Calculated properties

GAM gives the La4N2SSe2 (010) surface in C2/m (6.0 Å film) an electron affinity of 3.24 eV.
HISS+SOC gives the CaLa2ZrO6 (11-20) surface in R-3 (8.9 Å film) a calculated smallest direct gap of 5.393 eV.
HSE06 gives Cd_Mg (6-fold site) in CaMg4Rh in Pmma (1 in 16) a density of states within about 0.4 eV of the Fermi level of 0.436 states/eV per atom.
PBEsol gives Zr4Rh4InGa3 in Imm2 a longitudinal speed of sound in a polycrystal of 4.835 km/s, a transverse speed of sound in a polycrystal of 2.175 km/s and an elastic Debye temperature of 284.6 K.